DFT results

[PBEsol] CaRu2Ga3 in Cmcm, Au substituting for Ru, 1 in 8: near-Fermi-level density of states (DOS, window half-width ≈ 0.4 eV) = 0.549 states/eV per atom
[r2SCAN] Ti4V2C3N3 in No. 99, neutral titanium vacancy (site 2 of 4), 48-atom cell: near-Fermi-level density of states (DOS, window half-width ≈ 0.4 eV) = 0.395 states/eV per atom
[r²SCAN+SOC] RuIrNi2Al4 in No. 166, neutral iridium vacancy, 32-atom cell: near-Fermi-level density of states (DOS, window half-width ≈ 0.4 eV) = 0.387 states/eV per atom
[HSE06] HfNi3Zn2 in No. 164: near-Fermi-level density of states (DOS, window half-width ≈ 0.4 eV) = 0.428 states/eV per atom
[LDA] IrNiGe2Si2 in No. 166, bismuth substitutional on germanium, 1 in 8: near-Fermi-level density of states (DOS, window half-width ≈ 0.4 eV) = 0.327 states/eV per atom
[r2SCAN] beta-MoB2 in No. 166, tungsten substitutional on molybdenum, 1 in 8: near-Fermi-level density of states (DOS, window half-width ≈ 0.4 eV) = 0.282 states/eV per atom
[PBEsol] In2Au4SbBi in No. 139, neutral indium vacancy, 32-atom cell (remark: doubtful: it relaxed to a cell whose proportions differ from the given one's by over 8%): near-Fermi-level density of states (DOS, window half-width ≈ 0.4 eV) = 0.426 states/eV per atom
[PBEsol] Ti3MoZn2 in No. 65: near-Fermi-level density of states (DOS, window half-width ≈ 0.4 eV) = 0.854 states/eV per atom, isotropic shear modulus μ (Hill approximation) = 45.69 GPa, Hill Young's modulus EH = 123.6 GPa, Poisson's ratio (Hill) = 0.352, longitudinal wave speed cL in a polycrystal = 5.432 km/s, polycrystalline transverse sound velocity = 2.594 km/s
[MS2] TaIrCu4 in F-43m, neutral Ta-on-Ir antisite, 24-atom cell: near-Fermi-level density of states (DOS, window half-width ≈ 0.4 eV) = 0.624 states/eV per atom
[HSE06] ScCu5 in No. 216: near-Fermi-level density of states (DOS, window half-width ≈ 0.4 eV) = 0.425 states/eV per atom
[r2SCAN] β-W (remark: doubtful: the average over energy may be far from the value at the Fermi level itself, and can even change the other way): near-Fermi-level density of states (DOS, window half-width ≈ 0.4 eV) = 0.382 states/eV per atom
[HSE03] Fe3Co4NiB4 in No. 38, chromium substitutional on iron (next to 4 B, 6 Co, 4 Fe and 1 Ni), 1 in 9: near-Fermi-level density of states (DOS, window half-width ≈ 0.4 eV) = 0.315 states/eV per atom, spin polarization ratio near the Fermi energy = -29.44 %, net spin magnetic moment per cell = 42.58 μ_B, largest local spin magnetic moment μ_spin = 2.865 μ_B